DFT results

[rev-vdW-DF2] adsorbed CF2C(O)CHC(CF)O on Cu(111): shortest bond from adsorbate C to surface Cu = 1.99 Å, shortest bond from adsorbate O to surface Cu = 1.99 Å, longest O-C bond length within the adsorbate = 1.28 Å, longest C-C bond length within the adsorbate = 1.51 Å, longest C-F bond length within the adsorbate = 1.41 Å
[r2SCAN+rVV10] Zr(NEtMe)4 adsorbed on bare Cu2O(111), coverage 0.81 × 10¹⁴ cm⁻², molecular state (remark: the surface is metastable, as it has a lower form): shortest bond from adsorbate C to surface Cu = 2.44 Å, shortest bond from adsorbate Zr to surface O = 2.22 Å, shortest bond from adsorbate N to surface Cu = 1.93 Å, shortest bond from adsorbate H to surface Cu = 1.69 Å, largest change in Zr-N bond length on adsorption = 0.233 Å, largest change in C-H bond length on adsorption = 0.076 Å